Simulation summary

Q: What does r2SCAN-L give for a (111) film of TiRh3 (about 13 Å thick, with Ir for the outermost Rh)?
A: The work function is 4.90 eV.